Relaxed structures from a DFT study of Ni on Al's site in Al7BN8 (Cm)

They can include metastable forms and reference structures, such as a clean host or a free molecule. Learned potentials proposed many of the starting structures, and made any amorphous part.

A periodic cell (Al41B6N48Ni, atomic moments summing to 2.6 μB), relaxed in r2SCAN with forces of up to 0.11 eV/Å left:
96
Lattice="9.7657 0 0.0055 4.8829 -9.1373 0.0027 -0.0177 0 -10.5579" pbc="T T T"
Al 5.003 -6.096 -10.539
N 12.893 -6.094 -10.534
N 8.01 -3.049 -10.536
Al 9.886 -3.046 -10.534
N 3.077 -0.003 -10.533
Ni 5.014 -0.002 -10.55
N 5.484 -7.641 -9.636
Al 7.366 -7.643 -9.639
Al 12.256 -7.587 -9.646
N 10.376 -7.549 -9.611
Al 2.483 -4.608 -9.647
N 10.369 -4.594 -9.634
N 5.486 -4.549 -9.637
Al 7.366 -4.535 -9.645
N 5.494 -1.593 -9.614
Al 7.373 -1.557 -9.648
Al 2.484 -1.499 -9.641
N 10.367 -1.5 -9.632
Al 4.949 -7.604 -7.858
Al 4.948 -4.581 -7.859
Al 9.832 -4.56 -7.856
Al 9.832 -1.537 -7.854
N 7.911 -7.743 -7.795
Al 9.822 -7.63 -7.843
N 12.798 -7.494 -7.796
N 3.03 -4.697 -7.803
N 7.914 -4.447 -7.8
N 7.915 -1.651 -7.798
Al 4.941 -1.511 -7.847
N 3.029 -1.401 -7.797
N 5.537 -6.092 -6.994
Al 7.377 -6.093 -6.979
N 10.584 -6.091 -7.012
B 12.214 -6.096 -6.997
Al 2.493 -3.05 -6.982
N 5.701 -3.048 -7.014
B 7.331 -3.048 -7
N 10.419 -3.049 -6.991
N 0.816 -0.001 -7.018
B 2.446 -0.004 -7.002
N 5.536 -0.002 -6.99
Al 7.377 -0.003 -6.981
N 12.743 -6.095 -5.396
N 7.86 -3.049 -5.399
N 2.978 -0.003 -5.401
Al 4.877 -6.095 -5.279
N 8.018 -6.093 -5.254
Al 9.895 -6.091 -5.255
Al 5.012 -3.051 -5.257
N 3.136 -3.049 -5.257
Al 9.76 -3.047 -5.275
Al 0.129 -0.001 -5.26
Al 4.877 -0.002 -5.273
N 8.017 -0.003 -5.255
N 5.499 -7.59 -4.359
Al 7.379 -7.585 -4.368
N 10.378 -7.639 -4.356
Al 12.26 -7.65 -4.365
N 5.496 -4.598 -4.357
Al 7.377 -4.604 -4.366
Al 2.495 -4.54 -4.37
N 10.379 -4.543 -4.354
Al 2.495 -1.558 -4.371
N 10.381 -1.55 -4.357
N 5.496 -1.502 -4.358
Al 7.378 -1.494 -4.367
Al 4.959 -7.625 -2.582
Al 9.836 -7.596 -2.578
Al 4.958 -4.562 -2.58
Al 9.841 -4.579 -2.577
Al 4.953 -1.546 -2.58
Al 9.843 -1.515 -2.579
N 12.811 -7.74 -2.523
N 7.924 -7.494 -2.52
N 7.923 -4.698 -2.521
N 3.041 -4.446 -2.524
N 3.041 -1.651 -2.523
N 7.93 -1.405 -2.525
N 5.746 -0.001 -1.788
N 5.711 -6.093 -1.739
B 7.339 -6.093 -1.715
N 10.431 -6.091 -1.714
Al 12.273 -6.095 -1.7
B 2.455 -3.051 -1.718
N 5.546 -3.05 -1.716
Al 7.388 -3.049 -1.703
N 10.593 -3.046 -1.736
N 0.659 -0.001 -1.724
Al 2.499 -0.004 -1.71
B 7.352 -0.003 -1.726
N 7.866 -6.091 -0.121
N 2.982 -3.052 -0.124
N 7.868 -0.003 -0.124
Al 9.76 -6.085 -0.003
Al 4.876 -3.058 -0.005
Al 0.008 -0.002 -0.003

A periodic cell (Al41B6N48Ni, charge +2, atomic moments summing to 0.9 μB), relaxed in r2SCAN with forces of up to 0.15 eV/Å left:
96
Lattice="9.7657 0 0.0055 4.8829 -9.1373 0.0027 -0.0177 0 -10.5579" pbc="T T T"
Al -0.001 -0.006 -10.552
Al 5.016 -6.094 -10.542
N 12.899 -6.096 -10.535
N 8.005 -3.045 -10.532
Al 9.891 -3.049 -10.537
N 3.195 -0.022 -10.516
Ni 5.068 -0.022 -10.531
N 10.359 -7.582 -9.671
Al 12.293 -7.582 -9.652
N 5.509 -7.65 -9.64
Al 7.384 -7.615 -9.622
Al 2.477 -4.619 -9.64
N 10.36 -4.609 -9.635
N 5.483 -4.54 -9.632
Al 7.362 -4.529 -9.633
N 5.441 -1.572 -9.636
Al 7.398 -1.559 -9.644
Al 2.493 -1.539 -9.619
N 10.384 -1.498 -9.634
Al 4.956 -7.611 -7.854
Al 4.939 -4.587 -7.853
Al 9.819 -4.557 -7.854
N 7.911 -7.743 -7.798
Al 9.805 -7.645 -7.826
N 12.789 -7.497 -7.812
N 3.023 -4.705 -7.802
N 7.907 -4.441 -7.796
N 7.902 -1.65 -7.81
Al 4.913 -1.516 -7.808
Al 9.834 -1.535 -7.849
N 3.022 -1.408 -7.793
N 5.532 -6.097 -6.997
Al 7.371 -6.086 -6.975
N 10.583 -6.105 -7.037
B 12.216 -6.093 -7.003
Al 2.484 -3.064 -6.974
B 7.328 -3.054 -6.999
N 5.696 -3.044 -7.022
N 10.411 -3.049 -6.993
N 0.817 -0.003 -7.016
B 2.438 -0.009 -6.991
N 5.534 -0.007 -6.993
Al 7.379 -0.004 -6.979
N 12.734 -6.097 -5.405
N 7.85 -3.044 -5.402
N 2.972 -0.003 -5.405
Al 9.754 -9.136 -5.265
Al 4.871 -6.096 -5.28
N 8.02 -6.094 -5.256
Al 9.895 -6.093 -5.26
N 3.136 -3.047 -5.256
Al 5.01 -3.05 -5.25
Al 9.751 -3.045 -5.276
Al 0.125 0 -5.259
N 8.016 0 -5.259
N 5.492 -7.59 -4.354
Al 7.369 -7.581 -4.377
Al 12.268 -7.65 -4.367
N 5.494 -4.598 -4.363
Al 7.375 -4.604 -4.371
Al 2.493 -4.54 -4.374
N 10.378 -4.543 -4.368
Al 2.484 -1.56 -4.377
Al 7.383 -1.487 -4.369
N 10.384 -7.644 -4.349
N 5.498 -1.489 -4.342
N 10.37 -1.547 -4.35
Al 4.977 -7.621 -2.577
Al 9.816 -7.552 -2.595
Al 4.958 -4.564 -2.592
Al 9.839 -4.568 -2.596
Al 4.93 -1.575 -2.584
Al 9.856 -1.51 -2.572
N 12.815 -7.753 -2.506
N 7.922 -7.488 -2.519
N 7.921 -4.695 -2.52
N 3.038 -4.441 -2.524
N 3.037 -1.653 -2.521
N 7.918 -1.376 -2.507
N 5.571 -9.136 -1.697
N 10.623 -9.112 -1.734
B 12.285 -9.12 -1.716
N 5.712 -6.086 -1.739
B 7.332 -6.079 -1.723
N 10.435 -6.079 -1.725
Al 12.277 -6.086 -1.703
B 2.447 -3.062 -1.723
N 5.546 -3.05 -1.714
Al 7.388 -3.05 -1.702
N 10.588 -3.047 -1.736
Al 2.527 -0.002 -1.738
N 7.86 -6.089 -0.122
N 2.969 -3.064 -0.124
N 7.865 -0.004 -0.116
Al 9.74 -6.052 -0.041
Al 4.846 -3.097 -0.029

A periodic cell (Al41B6N48Ni, charge -2, atomic moments summing to 1 μB), relaxed in r2SCAN with forces of up to 0.28 eV/Å left:
96
Lattice="9.7657 0 0.0055 4.8829 -9.1373 0.0027 -0.0177 0 -10.5579" pbc="T T T"
Al 4.953 -6.125 -10.505
N 12.838 -6.092 -10.541
Al 4.855 -3.054 -10.549
N 7.989 -3.064 -10.54
Al 9.864 -3.062 -10.54
Al -0.017 -0.002 -10.543
Al 4.953 -0.011 -10.531
Al 2.452 -4.609 -9.651
Al 7.348 -4.624 -9.669
Al 7.361 -1.567 -9.658
N 5.347 -7.649 -9.623
N 10.35 -7.598 -9.635
Al 12.245 -7.597 -9.639
N 5.458 -4.562 -9.649
N 10.334 -4.618 -9.644
N 5.487 -1.56 -9.634
Al 2.477 -1.457 -9.629
N 10.357 -1.519 -9.633
Ni 7.388 -7.425 -9.467
Al 4.949 -7.625 -7.862
Al 4.937 -4.603 -7.868
Al 9.803 -4.574 -7.865
Al 4.934 -1.533 -7.863
Al 9.823 -1.543 -7.859
Al 9.79 -7.669 -7.849
N 12.768 -7.499 -7.778
N 3.011 -4.719 -7.807
N 7.897 -4.422 -7.807
N 7.909 -1.635 -7.827
N 3.027 -1.442 -7.783
N 7.932 -7.857 -7.588
Al 7.368 -6.143 -7.061
N 5.518 -6.106 -6.991
N 10.558 -6.114 -7.022
B 12.197 -6.125 -7.006
Al 2.483 -3.073 -6.985
N 5.679 -3.062 -7.028
N 10.409 -3.063 -7.001
B 7.337 -3.044 -7.028
N 0.8 -0.027 -6.995
B 2.453 -0.014 -6.963
N 5.534 -0.037 -6.978
Al 7.369 -0.015 -6.98
N 7.846 -3.019 -5.498
N 12.743 -6.122 -5.401
Al 4.874 -6.114 -5.284
N 7.989 -6.083 -5.267
Al 9.866 -6.101 -5.267
N 3.132 -3.063 -5.26
Al 5.004 -3.059 -5.265
Al 9.742 -3.076 -5.282
Al 0.11 -0.024 -5.254
N 2.961 -0.048 -5.317
Al 4.855 -0.027 -5.266
N 7.999 -0.011 -5.246
N 10.343 -7.652 -4.353
Al 12.231 -7.657 -4.366
N 5.477 -7.609 -4.351
Al 7.356 -7.583 -4.37
Al 2.523 -4.566 -4.379
N 5.49 -4.612 -4.367
N 10.436 -4.567 -4.405
Al 7.381 -4.537 -4.443
Al 7.377 -1.517 -4.36
Al 2.468 -1.596 -4.342
N 10.344 -1.58 -4.343
N 5.495 -1.523 -4.348
N 8.066 -4.227 -2.813
Al 4.906 -7.676 -2.585
Al 9.81 -7.6 -2.569
Al 5.004 -4.585 -2.573
Al 9.839 -4.516 -2.638
Al 4.946 -1.545 -2.568
Al 9.8 -1.542 -2.562
N 12.773 -7.72 -2.527
N 7.872 -7.534 -2.495
N 3.072 -4.472 -2.53
N 3.034 -1.693 -2.522
N 7.887 -1.304 -2.501
N 10.398 -6.065 -1.759
N 10.567 -9.129 -1.735
B 12.204 -9.132 -1.722
N 5.694 -6.175 -1.72
Al 12.24 -6.082 -1.71
N 5.543 -3.056 -1.706
B 2.464 -3.045 -1.699
Al 7.393 -2.978 -1.726
N 10.626 -3.044 -1.724
Al 2.483 -0.068 -1.664
N 0.64 -0.03 -1.72
B 7.207 -6.472 -1.537
N 7.871 -6.012 -0.317
N 2.979 -3.063 -0.105
N 7.849 -0.007 -0.125
Al 9.73 -6.112 -0.033
N 3.154 -0.067 -0.008

A periodic cell (Al41B6N48Ni, charge -1, atomic moments summing to 1.8 μB), relaxed in r2SCAN with forces of up to 0.17 eV/Å left:
96
Lattice="9.7657 0 0.0055 4.8829 -9.1373 0.0027 -0.0177 0 -10.5579" pbc="T T T"
Al 4.853 -3.052 -10.553
Al 4.948 -6.12 -10.509
N 12.841 -6.095 -10.54
Al 9.878 -3.054 -10.547
Al 4.975 -0.013 -10.535
Al 9.735 -0.007 -10.544
Al 7.344 -4.547 -9.702
Al 7.359 -1.555 -9.658
N 5.376 -7.653 -9.624
N 10.334 -7.592 -9.634
Al 12.23 -7.591 -9.638
Al 2.455 -4.61 -9.649
N 5.466 -4.562 -9.65
N 10.335 -4.613 -9.65
N 5.484 -1.56 -9.635
Al 2.474 -1.483 -9.625
N 10.358 -1.511 -9.632
Ni 7.384 -7.624 -9.547
Al 4.935 -7.629 -7.854
Al 4.934 -4.605 -7.868
Al 9.81 -4.581 -7.869
Al 4.933 -1.533 -7.86
Al 9.82 -1.546 -7.858
Al 9.802 -7.663 -7.842
N 12.768 -7.503 -7.785
N 3.012 -4.717 -7.806
N 7.894 -4.486 -7.841
N 7.905 -1.654 -7.828
N 3.022 -1.421 -7.782
N 7.913 -7.821 -7.636
N 5.524 -6.11 -6.993
Al 7.365 -6.126 -6.965
N 10.56 -6.114 -7.019
B 12.2 -6.123 -7.002
Al 2.481 -3.066 -6.986
N 5.681 -3.068 -7.034
B 7.326 -3.053 -7.03
N 10.406 -3.067 -7.009
N 0.8 -0.022 -6.998
B 2.444 -0.002 -6.961
N 5.528 -0.033 -6.981
Al 7.365 -0.022 -6.983
N 7.846 -3.033 -5.504
N 12.743 -6.121 -5.404
Al 4.871 -6.114 -5.279
Al 9.884 -6.101 -5.257
N 3.133 -3.058 -5.264
Al 5.005 -3.061 -5.266
Al 9.745 -3.076 -5.287
Al 0.109 -0.021 -5.254
N 2.959 -0.031 -5.328
Al 4.856 -0.025 -5.265
N 7.999 -0.011 -5.254
N 8.004 -6.088 -5.229
Al 12.232 -7.658 -4.368
Al 2.523 -4.56 -4.379
N 5.489 -4.613 -4.365
N 10.435 -4.562 -4.402
Al 7.38 -4.536 -4.423
Al 2.467 -1.591 -4.352
N 5.495 -1.523 -4.353
Al 7.376 -1.515 -4.37
N 10.344 -7.655 -4.347
N 5.476 -7.609 -4.347
Al 7.354 -7.585 -4.345
N 10.344 -1.577 -4.348
N 8.06 -4.253 -2.785
Al 4.904 -7.668 -2.583
Al 9.815 -7.598 -2.565
Al 5.004 -4.58 -2.572
Al 9.844 -4.512 -2.636
Al 4.95 -1.545 -2.574
Al 9.804 -1.535 -2.568
N 12.772 -7.718 -2.527
N 7.873 -7.522 -2.471
N 3.072 -4.466 -2.528
N 3.039 -1.682 -2.525
N 7.891 -1.299 -2.509
N 10.395 -6.061 -1.754
N 10.565 -9.129 -1.736
B 12.205 -9.126 -1.731
N 5.7 -6.168 -1.71
Al 12.24 -6.078 -1.713
N 5.545 -3.053 -1.705
B 2.465 -3.041 -1.706
Al 7.392 -2.965 -1.738
N 10.63 -3.037 -1.729
Al 2.479 -0.069 -1.677
N 0.641 -0.023 -1.718
B 7.207 -6.455 -1.521
N 7.849 -6.054 -0.244
N 12.726 -9.134 -0.122
N 2.979 -3.063 -0.107
Al 9.737 -6.105 -0.035
N 8.018 -3.036 0.002
N 3.151 -0.066 -0.001

A periodic cell (Al41B6N48Ni, charge -3), relaxed in r2SCAN with forces of up to 0.34 eV/Å left:
96
Lattice="9.7657 0 0.0055 4.8829 -9.1373 0.0027 -0.0177 0 -10.5579" pbc="T T T"
N 3.155 -0.036 -10.55
Al 9.669 -6.176 -10.51
Al 4.987 -6.134 -10.502
Al 4.855 -3.064 -10.547
N 7.987 -3.087 -10.528
Al 9.862 -3.083 -10.534
Al 4.976 -0.012 -10.528
Al 9.758 -0.021 -10.545
N 10.479 -7.649 -9.655
Al 2.454 -4.618 -9.652
Al 7.361 -1.581 -9.659
N 5.287 -7.674 -9.63
Al 12.346 -7.613 -9.646
Al 7.365 -4.675 -9.628
N 5.464 -4.561 -9.644
N 10.341 -4.628 -9.643
N 5.487 -1.574 -9.635
N 10.364 -1.534 -9.636
Al 2.485 -1.44 -9.633
Ni 7.575 -7.19 -9.355
Al 4.977 -7.62 -7.865
Al 9.74 -7.632 -7.929
Al 4.941 -4.593 -7.867
Al 9.782 -4.586 -7.873
Al 4.929 -1.517 -7.864
Al 9.816 -1.547 -7.863
N 12.792 -7.481 -7.756
N 3.015 -4.716 -7.805
N 7.887 -4.338 -7.767
N 7.904 -1.605 -7.826
N 3.021 -1.451 -7.786
N 7.912 -7.882 -7.554
Al 7.38 -6.121 -7.122
Al 12.235 -9.123 -6.985
N 5.522 -6.092 -6.989
N 10.559 -6.115 -7.028
B 12.197 -6.132 -7.012
Al 2.476 -3.078 -6.989
N 10.402 -3.069 -7.001
N 5.666 -3.041 -7.022
B 7.338 -3.02 -7.019
N 0.787 -0.037 -6.993
B 2.433 -0.022 -6.961
N 5.516 -0.005 -6.999
N 7.839 -2.997 -5.479
N 12.74 -6.118 -5.389
Al 4.872 -6.11 -5.289
N 7.982 -6.074 -5.29
Al 9.857 -6.104 -5.282
N 3.118 -3.065 -5.256
Al 4.992 -3.054 -5.267
Al 9.736 -3.079 -5.282
N 2.952 -0.054 -5.313
Al 0.095 -0.028 -5.258
Al 4.845 -0.014 -5.286
N 7.984 -0.006 -5.246
Al 7.376 -4.536 -4.451
Al 12.221 -7.652 -4.362
N 5.468 -7.612 -4.359
Al 7.35 -7.579 -4.394
N 10.333 -7.648 -4.351
Al 2.509 -4.569 -4.374
N 5.482 -4.606 -4.368
N 10.422 -4.573 -4.397
N 5.48 -1.514 -4.353
Al 7.363 -1.509 -4.357
Al 2.462 -1.594 -4.338
N 10.338 -1.581 -4.344
N 8.058 -4.249 -2.813
Al 4.9 -7.686 -2.59
Al 9.806 -7.605 -2.56
Al 4.991 -4.592 -2.574
Al 9.83 -4.542 -2.619
Al 4.942 -1.55 -2.569
Al 9.8 -1.553 -2.564
N 12.77 -7.729 -2.528
N 7.864 -7.541 -2.521
N 3.061 -4.478 -2.53
N 3.03 -1.692 -2.519
N 7.887 -1.325 -2.506
N 5.683 -6.183 -1.739
N 10.384 -6.082 -1.722
Al 12.228 -6.092 -1.696
N 5.539 -3.064 -1.709
N 10.621 -3.054 -1.723
B 2.46 -3.046 -1.692
Al 7.392 -3.002 -1.716
N 0.648 -0.04 -1.73
N 5.685 -0.007 -1.747
B 7.325 -0.018 -1.72
B 7.194 -6.472 -1.572
Al 2.493 -0.059 -1.649
N 7.853 -6.005 -0.369
N 7.869 -0.048 -0.155
N 2.978 -3.061 -0.109
N 12.885 -6.079 0.007

A periodic cell (Al104B15N120Ni, charge -1, atomic moments summing to 1.8 μB), relaxed in r2SCAN with forces of up to 0.15 eV/Å left:
240
Lattice="9.7746 -9.1373 5.2844 -9.7746 -9.1373 -5.2844 4.8652 -9.1373 -10.5552" pbc="T T T"
Al -4.903 -18.272 -15.828
Al 0.043 -13.707 -13.15
Al 0.06 -22.853 -13.136
Al 0.063 -19.792 -13.133
N -1.846 -19.689 -13.066
Al 0.038 -16.784 -13.127
Al -4.82 -16.75 -13.13
N -1.848 -16.943 -12.922
N 0.826 -21.328 -12.294
N 0.657 -18.287 -12.263
Al -2.401 -15.252 -12.254
N -4.241 -15.229 -12.267
N 0.799 -15.236 -12.299
B -2.43 -18.255 -12.236
N 2.975 -21.316 -10.674
N 2.963 -15.23 -10.684
N -1.92 -12.186 -10.686
N -1.913 -18.294 -10.622
Al -4.9 -15.227 -10.554
Al 4.863 -15.226 -10.553
Al -0.021 -12.188 -10.564
N 3.105 -24.358 -10.538
Al 0.13 -21.315 -10.537
Al -0.017 -18.28 -10.549
N 3.129 -18.269 -10.53
N -1.763 -15.222 -10.522
Al 0.112 -15.232 -10.539
N 3.121 -12.186 -10.546
Al 2.483 -13.674 -9.652
Al 2.482 -10.689 -9.662
N 5.393 -25.919 -9.618
Al 2.485 -22.87 -9.643
N 5.479 -22.82 -9.641
N 0.619 -19.773 -9.632
Al 2.495 -19.761 -9.641
N 5.486 -19.817 -9.631
N 0.604 -16.776 -9.635
Al 2.484 -16.78 -9.643
N -4.279 -16.721 -9.631
Al -2.397 -16.72 -9.636
N 5.485 -16.719 -9.63
N -4.283 -13.726 -9.634
Al -2.402 -13.735 -9.641
N 0.601 -13.682 -9.644
N 5.485 -13.732 -9.634
N 0.596 -10.688 -9.648
N 5.486 -10.638 -9.631
Al 4.954 -22.862 -7.858
Al 0.077 -19.805 -7.857
Al 4.952 -19.784 -7.853
Al 9.826 -19.814 -7.858
Al 4.951 -16.76 -7.852
Al 0.068 -16.735 -7.857
Al 9.833 -16.74 -7.855
Al -4.817 -13.685 -7.855
Al 0.069 -13.712 -7.863
Al 4.951 -13.69 -7.856
Al -4.816 -10.663 -7.856
Al 4.951 -10.662 -7.854
Al 0.064 -10.643 -7.866
N 3.034 -22.964 -7.801
N 7.904 -22.741 -7.819
N 7.91 -19.925 -7.797
N 3.037 -19.667 -7.792
N 3.034 -16.872 -7.797
N -1.848 -16.617 -7.792
N 7.917 -16.628 -7.796
N -1.849 -13.823 -7.798
N 7.919 -13.834 -7.792
N 3.033 -13.58 -7.817
N -6.734 -10.799 -7.813
N 3.029 -10.764 -7.83
N -1.854 -10.53 -7.806
N 3.023 -7.478 -7.786
N 0.661 -21.317 -6.99
Al 2.5 -21.319 -6.981
N 5.697 -21.323 -7.013
B 7.324 -21.327 -7.003
N 10.41 -21.331 -6.999
N 0.821 -18.269 -7.012
B 2.449 -18.265 -6.992
N 5.537 -18.272 -6.985
Al 7.378 -18.275 -6.979
N 10.573 -18.279 -7.014
N -4.063 -15.218 -7.013
B -2.433 -15.222 -6.996
N 0.658 -15.224 -6.995
Al 2.501 -15.219 -6.98
N 5.704 -15.23 -7.014
B 7.337 -15.23 -6.993
N 10.425 -15.229 -6.994
B -7.316 -12.186 -6.998
N -4.227 -12.173 -6.991
Al -2.386 -12.176 -6.98
N 0.81 -12.174 -7.03
B 2.454 -12.152 -7.019
N 5.541 -12.178 -6.999
Al 7.381 -12.182 -6.973
N -4.064 -9.123 -7.018
B -2.439 -9.127 -7.002
N 0.651 -9.134 -6.997
Al 2.495 -9.131 -6.982
N 5.696 -9.143 -6.989
N 2.975 -12.141 -5.492
N 2.972 -18.261 -5.386
N 12.733 -18.279 -5.41
N -1.903 -15.223 -5.399
N 7.877 -15.24 -5.4
N -6.791 -12.183 -5.398
N -1.908 -9.13 -5.402
N 2.975 -6.082 -5.395
N 3.132 -21.316 -5.254
Al 5.009 -21.318 -5.253
Al 0.126 -18.274 -5.258
Al 4.871 -18.269 -5.27
N 8.011 -18.272 -5.251
Al 9.892 -18.271 -5.254
Al -0.003 -15.222 -5.278
Al 5.016 -15.217 -5.254
Al 9.774 -15.234 -5.274
Al -4.891 -12.173 -5.273
N -1.744 -12.177 -5.257
Al 0.133 -12.178 -5.262
Al 4.876 -12.185 -5.282
N 8.033 -12.177 -5.252
N -6.608 -9.19 -5.283
Al -4.769 -9.139 -5.256
Al -0.005 -9.133 -5.278
N 3.128 -9.124 -5.255
Al 0.117 -6.087 -5.26
N 3.135 -15.212 -5.25
Al 5.006 -9.136 -5.243
N 0.612 -19.821 -4.357
Al 2.492 -19.827 -4.364
N 5.493 -19.768 -4.354
Al 7.375 -19.764 -4.366
Al -2.394 -16.78 -4.374
Al 7.371 -16.78 -4.36
N 0.603 -16.725 -4.354
Al 2.481 -16.695 -4.354
N 10.388 -16.729 -4.352
Al 12.279 -16.722 -4.357
N -4.261 -13.674 -4.357
Al -2.375 -13.668 -4.361
N 0.625 -13.729 -4.368
Al 2.517 -13.658 -4.42
N 5.558 -13.678 -4.402
Al 7.41 -13.677 -4.375
N 10.38 -13.73 -4.353
N -4.255 -10.684 -4.354
Al -2.382 -10.688 -4.365
N 0.618 -10.632 -4.359
Al 2.506 -10.622 -4.364
N -4.292 -7.579 -4.362
Al -2.406 -7.577 -4.372
N 0.607 -7.632 -4.359
Al 2.491 -7.636 -4.362
N 0.612 -4.543 -4.357
Al 2.493 -4.532 -4.362
N 5.481 -16.772 -4.347
N 5.483 -10.69 -4.346
Al 7.37 -10.705 -4.341
Al -7.273 -10.603 -4.347
Ni -7.236 -7.612 -4.277
N 3.181 -13.404 -2.766
Al 0.043 -16.8 -2.585
Al 9.843 -16.757 -2.576
Al 4.95 -16.722 -2.565
Al 0.14 -13.704 -2.576
Al 9.846 -13.689 -2.573
Al 4.975 -13.637 -2.633
Al 0.084 -10.668 -2.579
Al 4.943 -10.64 -2.569
Al 0.068 -7.595 -2.581
Al 4.954 -7.614 -2.571
Al 0.066 -4.579 -2.581
N -1.857 -16.882 -2.528
N 7.922 -16.867 -2.519
N 3.006 -16.649 -2.479
N -1.805 -13.588 -2.521
N 7.938 -13.573 -2.519
N -1.831 -10.784 -2.521
N 7.94 -10.778 -2.507
N 3.028 -10.42 -2.502
N 3.038 -7.698 -2.519
N -1.85 -7.488 -2.529
N -1.852 -4.697 -2.533
N 3.041 -4.435 -2.516
N 0.651 -18.294 -1.716
Al 2.49 -18.326 -1.672
N 0.826 -15.295 -1.715
Al -2.375 -15.225 -1.711
N 5.531 -15.188 -1.748
Al 7.374 -15.211 -1.712
N 10.59 -15.223 -1.73
B 12.223 -15.231 -1.711
B -2.409 -12.184 -1.719
N 0.675 -12.175 -1.708
N 5.752 -12.152 -1.725
B 7.349 -12.163 -1.706
Al 2.524 -12.092 -1.734
Al -2.373 -9.138 -1.702
N 0.817 -9.119 -1.735
B 2.461 -9.107 -1.731
N 5.548 -9.125 -1.71
Al 7.388 -9.132 -1.699
B -2.437 -6.096 -1.727
N 0.656 -6.085 -1.713
Al 2.498 -6.073 -1.695
Al -2.388 -3.052 -1.713
N 0.822 -3.05 -1.735
B 2.34 -15.572 -1.532
N 2.973 -15.184 -0.249
N 7.877 -12.182 -0.105
N 2.982 -9.118 -0.109
Al 4.858 -15.231 -0.035
N 8.012 -15.227 0.018
Al 0.009 -12.179 0
N 3.139 -12.167 0.014
Al 5.015 -12.181 0.011
Al 9.77 -12.183 0.009
Al 0.14 -9.129 0.022
Al 4.88 -9.132 0.004
N 8.024 -9.135 0.028
N 3.142 -6.081 0.03
Al 5.019 -6.082 0.028
Al 0.138 -3.043 0.025
Al 0.113 -15.246 0.05
Al 2.49 -13.684 0.866
N 5.482 -13.74 0.908
Al 7.369 -13.739 0.908
Al 2.503 -10.685 0.911
N 5.5 -10.633 0.921
Al 7.381 -10.627 0.914
Al 2.501 -7.572 0.917
N 5.503 -7.634 0.922
Al 2.501 -4.591 0.919
Al 9.84 -10.662 2.705
N 7.923 -10.541 2.756
B 7.339 -9.143 3.565
